DFT results

r2SCAN meta-GGA run on monoclinic La(SeO4)F (space group C2/m, no. 12) finished: bandgap pressure coefficient α_P = 80.2 meV/GPa, calculated derivative of the band gap with respect to ln V = -4.40 eV, calculated dE_g^dir/d ln V = -4.40 eV, bulk modulus under hydrostatic loading = 54.8 GPa
r2SCAN meta-GGA run on Hf6Pd7Ga16 (space group Fm-3m) finished: calculated SOC-corrected band gap = 0.00 eV
r2SCAN shifted to the HSE06 gap run on RbAgYF5 (space group C2/c) finished: refractive index at 589 nm at 15° to the c axis = 1.47, index of refraction at 27° to the a-axis for a wavelength of 589 nm = 1.49, refractive index n_b at 589 nm = 1.49
r2SCAN meta-GGA run on orthorhombic CaRhAs2 (space group Cmcm, no. 63) finished: unscreened free-electron (Drude) plasma energy = 4.14 eV, minimum Drude plasma frequency over polarization directions = 2.08 eV, lowest plasmon energy = 16.92 eV, −ε′/ε″ (633 nm) = 0.05, solar absorptance at zero transmittance = 44 %, luminous transmittance T_lum for a 10 nm thin film = 37 %
HSE06 hybrid DFT run on C14H16CdCl4N2 (space group P21/c) finished: calculated band gap = 3.40 eV
r2SCAN meta-GGA run on Sr3In2Sn2 (space group C2/m) finished: mean Bader basin volume V_Bader of Sr = 22.7 Å^3, mean Bader basin volume V_Bader of In = 37.1 Å^3, mean Bader basin volume V_Bader of Sn = 48.4 Å^3
r2SCAN meta-GGA run on tetragonal Fe2CoPt (space group P4/mmm, no. 123) finished: fractional change in magnetic moment per fractional change in volume = 0.41, bulk modulus under hydrostatic loading = 205 GPa
r2SCAN+rVV10 run on Ba2SeF2 (space group Fddd) finished: compression modulus = 50 GPa
r2SCAN meta-GGA run on monoclinic BaBi2F8 (space group C2/m, no. 12) (remark: elastically unstable) finished: elastic stiffness constant C44 = 13.3 GPa, elastic stiffness constant C55 = 30.2 GPa, elastic stiffness constant C66 = -1.1 GPa, elastic stiffness constant C15 = 0.2 GPa, elastic stiffness constant C25 = -5.9 GPa, elastic stiffness constant C35 = -13.3 GPa
r2SCAN+rVV10 run on monoclinic Rb2PuZrSe4 (space group P2/m, no. 10) finished: selenium 4p occupation number per atom = 4.8, band center ε_4p − E_F of occupied Se states = -3.67 eV
r2SCAN meta-GGA run on orthorhombic Sc2MnC3 (space group Pbam, no. 55) finished: mean Bader basin volume V_Bader of Sc = 9.4 Å^3, mean Bader basin volume V_Bader of Mn = 9.9 Å^3, mean Bader basin volume V_Bader of C = 12.8 Å^3
r2SCAN+rVV10 run on rhombohedral ordered Mg0.75Hg0.25Cl2 (space group R-3m, no. 166) finished: average electron effective mass = 0.50 mₑ
r2SCAN+rVV10 run on triclinic AgIBr (space group P-1, no. 2) finished: elastic stiffness constant C24 = -9.2 GPa, elastic stiffness constant C25 = -9.1 GPa, elastic stiffness constant C26 = 1.8 GPa, elastic stiffness constant C34 = -6.1 GPa, elastic stiffness constant C35 = -6.1 GPa, elastic stiffness constant C36 = 1.2 GPa
r2SCAN+U+rVV10 run on monoclinic CsRb2CrCl6 (space group P21/c, no. 14) finished: magnitude of the Rb quadrupole coupling constant = 9.56 MHz, highest-frequency Rb NQR line = 5.20 MHz, principal component of the electric field gradient at the chromium site = 0.83 ×10²¹ V/m², (V_xx − V_yy)/V_zz at the Cr site = 0.87, magnitude of the Cr quadrupole coupling constant = 3.01 MHz, highest-frequency Cr NQR line = 1.68 MHz
r2SCAN+rVV10 run on tetragonal ordered Mg0.5Zn0.5Te (space group P-4m2, no. 115) finished: ab-plane effective electron mass = 0.16 mₑ, effective electron mass in the c direction = 0.20 mₑ
r2SCAN meta-GGA run on orthorhombic YNiZn (space group Pnma, no. 62) finished: interband part of Im ε(ω) at a photon energy of 0.5 eV = 64, interband part of Im ε(ω) at a photon energy of 0.75 eV = 61, interband part of Im ε(ω) at a photon energy of 1 eV = 39, interband part of Im ε(ω) at a photon energy of 1.25 eV = 32, interband part of Im ε(ω) at a photon energy of 1.5 eV = 25, interband part of Im ε(ω) at a photon energy of 2 eV = 19
r2SCAN meta-GGA run on tetragonal Nb2MoRu (space group P4/mmm, no. 123) finished: average Nb Bader charge = 0.89 e, average Mo Bader charge = -0.58 e, average Ru Bader charge = -1.20 e
r2SCAN+rVV10 run on hexagonal Tl3OBr (space group P63/mmc, no. 194) finished: bandgap pressure coefficient α_P = -80.4 meV/GPa, calculated derivative of the band gap with respect to ln V = 2.34 eV, calculated dE_g^dir/d ln V = 2.34 eV, bulk modulus under hydrostatic loading = 29.1 GPa
r2SCAN+rVV10 run on monoclinic CsK2InCl4 (space group P2/m, no. 10) finished: average electron effective mass = 0.78 mₑ
r2SCAN+rVV10 run on C18H10N4O4Zn (space group P-1) finished: elastic stiffness constant C24 = 0.8 GPa, elastic stiffness constant C25 = -2.6 GPa, elastic stiffness constant C26 = 5.6 GPa, elastic stiffness constant C34 = 3.6 GPa, elastic stiffness constant C35 = -0.7 GPa, elastic stiffness constant C36 = -7.6 GPa
HSE06 hybrid DFT run on monoclinic CsEuVS4 (space group P21/m, no. 11) finished: calculated band gap = 1.26 eV
r2SCAN meta-GGA run on orthorhombic MgHfN2 (space group Pnma, no. 62) finished: cohesive energy including spin-orbit coupling = 5.96 eV per atom
r2SCAN meta-GGA run on BaAs2O6 (space group C2/c) finished: barium 5p occupation number per atom = 5.9, barycentre of the filled part of the Ba 5p band referenced to the valence band edge E_v = -9.92 eV, arsenic 4s occupation number per atom = 0.6, barycentre of the filled part of the As 4s band referenced to the valence band edge E_v = -8.92 eV, arsenic 4p occupation number per atom = 1.2, barycentre of the filled part of the As 4p band referenced to the valence band edge E_v = -4.89 eV
r2SCAN+U run on Ca2CoScO6 (space group P21/c) finished: density = 4.17 g cm⁻³